First-principles data

Calculations on the band of the Si-N stretch of NH2 bonded to Si (mixed with the bend of NH bonded to two Si; motion of the slab's own bonds; one mode per cell) at the reacting site after the step N-H* + SiMe2(NMe2)2 → N-SiMe2(NMe2)* + HNMe2 on (0001) face of beta-Si$_{3}$N$_{4}$ carrying 6.0 NH$_{2}$ sites and 6.0 NH sites per nm² (1.5 nm² supercell) with rev-vdW-DF2 (remark: not checked against measurements; the product may have lower forms) yield an infrared intensity (per cell, field normal to the surface) of 18 km/mol.

With optB88-vdW//rev-vdW-DF2, we obtain for an adlayer of atomic Mo on Si-terminated tetragonal MoSi2(112) (1.24 nm² cell) (remark: not checked against measurements; the surface itself rearranges; at best metastable in rev-vdW-DF2; lies above a mixture of thinner and denser layers in rev-vdW-DF2) a mean formation energy per adsorbate (9.7 per nm², against Mo(s)) of 0.62 eV.

With harmonic transition-state theory on optB88-vdW//rev-vdW-DF2, we obtain for the reaction Al(N(CH3)2)(iPr-amd)* → Al(iPr-amd)* + N(CH3)2* on Al-terminated θ-CuAl2(001) (iPr-amd: N,N'-diisopropylacetamidinate) (remark: the same calculation in rev-vdW-DF2 missed its lab check on barriers) a log10 of the forward rate constant in s⁻¹ (200 °C) of 3.5, a log10 of the forward rate constant in s⁻¹ (300 °C) of 5.4, a log10 of the forward rate constant in s⁻¹ (400 °C) of 6.7 and a log10 of the backward rate constant in s⁻¹ (300 °C, per site at unit coverages) of 10.8.

With r2SCAN, we obtain for a Ga atom (bonded to 4 O; 3.94 Å from the defect) at interstitial H (charge +1; as a hydroxyl; nearest metals Ga at 2.5 Å, Ga at 2.7 Å, In at 2.8 Å, Ga at 3.3 Å and Ga at 3.9 Å) in amorphous InGaZnO4 of low density (4.75 g/cm³) (remark: not checked against measurements; a learned potential made the glass; includes a lasting rearrangement of the glass; without the cell's charged background, about 0.2 eV higher per unit of positive charge; with the core hole its sign may differ) an initial-state Ga 1s binding-energy shift (relative to its element's mean in the defect-free film) of -0.20 eV and an initial-state Ga 1s binding-energy shift (relative to the same atom without the defect) of -0.09 eV.

With HSE06 on r2SCAN+rVV10 geometries, we obtain for a free-standing (101) film of 4 cation layers cut from polar orthorhombic (Pca21) ZrO2 (polar axis c, 1×2 cell, with 1 × (O²⁻ added on the positive face and O²⁻ taken off on the negative face) per 74 Å² cell) (remark: not checked against measurements; it may have no barrier to the lower form; only metastable; the k-mesh can miss a band edge) an electron affinity (from the bulk band edge, polarization's positive face) of 2.04 eV and an electron affinity (from the bulk band edge, polarization's negative face) of 2.10 eV.

Calculations on manganese on a nickel site at an antiphase domain boundary lying on (110) in AlNi in Pm-3m, no. 221 (displacement vector 1/2[1-11], after lateral displacement from the ideal structure) with r2SCAN yield a magnetic moment of Mn (on the site nearest the fault plane) of 3.26 μB and a magnetic moment of Mn (far from the fault) of 3.07 μB.

With ωB97M-V/SMD//B3LYP-D4 with no outer waters, we obtain for aqueous C6H4O7⁴⁻ (singlet; ligand, in any protonation state: citrate) a HOMO energy of -7.707 eV, a LUMO energy (may be a diffuse state) of 1.189 eV, a continuum solvation energy of -2962.8 kJ/mol and a dipole moment (about the center of mass) of 2.55 D.

With r2SCAN+rVV10, we obtain for the reaction Hf(OiPr)4 → C12H27HfO4* + H* (by C-H scission; Hf(OiPr)4 = tetraisopropoxohafnium) at a full inhibitor layer of (dimethylamino)trimethylsilane (bound by SiMe3(NMe2) → SiC5H14N* + ½ H2; 1.9 per nm²) on bare Ru(0001) (1.57 nm² cell) (remark: an unconfirmed saddle; the inhibitors move aside, over an unknown barrier) a reacting C-H distance at the transition state of 1.53 Å, a reacting H-Ru distance at the transition state of 2.71 Å and a reacting C-Ru distance at the transition state of 2.29 Å.

Calculations on gaseous Fe(iPr-amd)⁺ (quintet, cation of: (N,N'-diisopropylacetamidinato)iron) with ωB97X-D3(BJ) yield a Fe-N distance (center to ligand) of 1.917 Å and a N-Fe-N angle of 71 degrees.

With r2SCAN-D4//ωB97X-D3(BJ), we obtain for the reactant complex of the gas-phase oxygen transfer Ru(chd)(CO)2 + N2O → RuO(chd)(CO)2 + N2 (singlet; chd: 1,3-cyclohexadiene) (remark: not checked against measurements) an enthalpy at 298 K relative to the separated reactants of -60.9 kJ/mol.

Calculations on an isolated pair of neutral Pt and Pb atoms (lowest electronic state found, head-on collision, by centre-of-mass energy) with scalar-relativistic r2SCAN (remark: not checked against measurements; lacks spin-orbit coupling, which matters here) yield a distance of closest approach (at 1 eV) of 1.934 Å, a distance of closest approach (at 3 eV) of 1.879 Å, a distance of closest approach (at 10 eV) of 1.751 Å, a distance of closest approach (at 30 eV) of 1.567 Å and a distance of closest approach (at 100 eV) of 1.308 Å.

With transition-state theory on HSE06-D3(BJ)//r2SCAN+rVV10, we obtain for the reaction O-H* + SiCl4 → O-SiCl3* + HCl on a-Si$_{2}$N$_{2}$O with NH$_{2}$, OH and NH surface densities of 1.7, 3.4 and 3.4 nm⁻² (10 Pa gas pressure, 1.18 nm² cell) (remark: r2SCAN+rVV10 missed its lab check on sticking probabilities; its edge-sharing tetrahedra may be unusually reactive; one patch of a glass that a learned potential made; the slab has a lower form; with estimated vibrations) a log10 of the net rate per site in s⁻¹, ignoring competing reactions (150 °C) of -0.3, a log10 of the net rate per site in s⁻¹, ignoring competing reactions (250 °C) of -0.3, a log10 of the net rate per site in s⁻¹, ignoring competing reactions (350 °C) of -0.3 and a log10 of the net rate per site in s⁻¹, ignoring competing reactions (450 °C) of -0.3.

With transition-state theory on r2SCAN+rVV10, we obtain for the reaction Si-CH3 + HCl → Si-Cl + CH4 of one molecule with one Si-CH3 bond in Si$_{27}$C$_{18}$O$_{45}$H$_{54}$ model of porous organosilicate glass (SiCOH) with two methyls for every three silicon atoms (at one 1.84 Å bond picked for a low transition state, with the attacked Si bonded to O at 1.62, O at 1.62, O at 1.63 and C at 1.84 Å, and the leaving C to 3 H and 1 Si at angles of 111°, 111° and 112° to the bond) (remark: not checked against measurements; the glass is a bond-switching model; no tunnelling or back reaction) a log10 of the prefactor in s⁻¹ (including the zero-point term, 25 °C) of 11.9, a log10 of the rate constant in s⁻¹ (once the molecule is beside the bond, 400 °C) of -1.8, a log10 of the rate per bond in s⁻¹ (in equilibrium with the gas at 1 bar, 400 °C) of -5.8, a log10 of the prefactor in s⁻¹ (including the zero-point term, 400 °C) of 11.9, a log10 of the rate constant in s⁻¹ (once the molecule is beside the bond, 900 °C) of 4.0 and a log10 of the rate per bond in s⁻¹ (in equilibrium with the gas at 1 bar, 900 °C) of -0.9.

With RPBE//r2SCAN+rVV10, we obtain for the etch reaction ScF3(s) + 3 Hacac(g) → Sc(acac)3(g) + 3 HF(g) of ScF$_{3}$ in its bulk form in Pm-3m (remark: only r2SCAN+rVV10 has a lab check's verdict) an overall reaction energy per atom removed of 2.09 eV.

Calculations on the reaction Si-H* + HfBr4 → Si-HfBr3* + HBr (ligand exchange on a hydrogen-ended surface) on 2×1-reconstructed Si(100) with each dimer atom terminated by one H (surface cell area 1.18 nm²) with HSE06-D3(BJ)//r2SCAN+rVV10 (remark: not checked against measurements) yield an adsorption energy before reaction (negative if bound) of -0.77 eV, a reaction energy (from the separated reactants to the separated products) of 1.05 eV, a reaction energy (from the separated reactants to the adsorbed products, before desorption) of 0.61 eV and a desorption energy of the gaseous product of 0.44 eV.

With r2SCAN+rVV10, we obtain for the reaction [CH3O]* + Hf(NMe2)4 → NMe2* + [CH3O]Hf(NMe2)3 (Hf(NMe2)4 = tetrakis(dimethylamido)hafnium) at a full inhibitor layer of trimethoxy(propyl)silane (bound by Si(nPr)(OMe)3 → SiC5H13O2* + CH3O*; 1.7 per nm²) on bare (100) face of TiN (1.78 nm² surface unit cell) (remark: an unconfirmed saddle) a Bader charge of the reacting Ti atom at the transition state of 1.96 e, a Bader charge of the reacting O atom at the transition state of -1.22 e, a Bader charge of the reacting Hf atom at the transition state of 2.47 e and a Bader charge of the reacting N atom at the transition state of -1.18 e.

With r2SCAN, we obtain for an O atom (bonded to 2 In and 1 Ga; to 2 In, 1 Ga and 1 Zn without the defect; 2.77 Å from the defect) at an O vacancy holding one H (charge -1; as H on metal; the missing O was bonded to 1 In, 1 Ga and 2 Zn; nearest metals Ga at 1.7 Å, Zn at 2.1 Å, In at 2.5 Å, Zn at 2.9 Å and Zn at 3.5 Å) in amorphous In-Ga-Zn-O (In:Ga:Zn = 4:2:3) (remark: not checked against measurements; a learned potential made the glass; it may ionize in a larger cell; metals trap two of the electrons, and in HSE06 such forms are almost never as stable as charge +1; without the cell's charged background, about 0.2 eV higher per unit of positive charge; with the core hole its sign may differ) an initial-state O 1s binding-energy shift (relative to its element's mean in the defect-free film) of 0.09 eV and an initial-state O 1s binding-energy shift (relative to the same atom without the defect) of -0.10 eV.

Calculations on an In atom (with a share of the trapped electrons; neighbours O at 2.07, 2.12, 2.32 and 2.51 Å; nearest metal In at 2.74 Å; 2.64 Å from the defect) at interstitial H (charge -1; as a hydroxyl; nearest metals In at 2.6 Å, Ga at 2.7 Å, In at 2.8 Å, In at 2.9 Å and In at 2.9 Å) in amorphous In-Ga-Zn oxide (In:Ga:Zn = 2:2:1) with HSE06 ΔSCF on r2SCAN geometries (remark: not checked against measurements; a learned potential made the glass; the structure isn't a minimum in HSE06; metals trap two of the electrons, and in HSE06 such forms are almost never as stable as charge +1; includes a lasting rearrangement of the glass; without the cell's charged background, about 0.2 eV higher per unit of positive charge) yield a core-level In 3d binding-energy shift (relative to its element's mean in the defect-free film) of -0.61 eV.

Calculations on a Si atom (bonded to 1 H at 1.48 Å and 3 N at 1.75 to 1.80 Å; 1.0 Å into the amorphous Si3N4 from the interface at the N face (000-1) of GaN) in a stack of Si$_{3}$N$_{4}$ on the polar planes of GaN with PBEsol ΔSCF on HSE06 geometries (remark: atoms' shifts narrowly missed their lab check; one small model of the interface; the frozen core made Si's shifts 12% too large in test molecules) yield a core-level Si 2p binding-energy shift (relative to the mean line inside the amorphous Si3N4) of -0.23 eV, an initial-state part of the Si 2p shift (relative to the mean line inside the amorphous Si3N4) of -0.18 eV and a final-state (screening) part of the Si 2p shift (relative to the mean line inside the amorphous Si3N4) of -0.05 eV.

Calculations on an isolated neutral Mg–In atom pair (lowest-energy state found, with respect to the isolated atoms) with scalar-relativistic LDA (remark: not checked against measurements) yield an interaction energy (0.5 Å apart) of 1119.4 eV, an interaction energy (0.6 Å apart) of 639.7 eV, an interaction energy (0.7 Å apart) of 392.6 eV, an interaction energy (0.8 Å apart) of 253.0 eV, an interaction energy (0.9 Å apart) of 161.2 eV and an interaction energy (1 Å apart) of 101.4 eV.

With r2SCAN+rVV10, we obtain for the reaction O-H* + RuO4 → O-RuO3(OH)* at a full inhibitor layer of trimethoxy(phenyl)silane (bound by SiPh(OMe)3 + H* → SiC8H11O2* + CH4O; 2.1 per nm²) on amorphous SiO$_{2}$ film surface with an areal OH density of 4.1/nm² (1.45 nm² surface unit cell) (remark: one patch of a glass that a learned potential made; the slab has a lower form) a reacting H-O distance at the transition state (shortest of 4) of 1.09 Å, a reacting H-O distance at the transition state (longest of 4) of 1.37 Å and a reacting Ru-O distance at the transition state of 2.19 Å.

With CCSD(T)//ωB97X-D3(BJ), we obtain for the gas-phase dissociative electron attachment e⁻ + SiMe2(OSiMe3) → SiMe2⁻ + OSiMe3 (remark: not checked against measurements) a thermochemical threshold energy at 0 K of 4.16 eV.

With r2SCAN+rVV10, we obtain for a freestanding (11-20)-oriented film of wurtzite ZnO (P63mc, 14 cation layers thick) (bare surfaces) (remark: not checked against measurements) a mean bond length of O bound to 3 cations (at the surface) of 1.89 Å and a mean Bader charge of O bound to 3 cations (at the surface) of -1.21 e.

Calculations on Ru on Hf's site in monoclinic HfO2 in P21/c (charge -3, spin 1/2, about C1 symmetry, nucleus: Ru with 4 O at 2.02 to 2.13 Å and 1 Hf at 2.67 Å, part of the defect and with the most spin) with DD-PBE0 on HSE06 geometries (remark: transition-metal guests' couplings missed their lab check; this charge is never the stable one; the orbital term is left out, and may be large) yield an isotropic ¹⁰¹Ru hyperfine coupling a of -158 MHz and an axial ¹⁰¹Ru hyperfine coupling b (A∥ = a + 2b) of -24.5 MHz.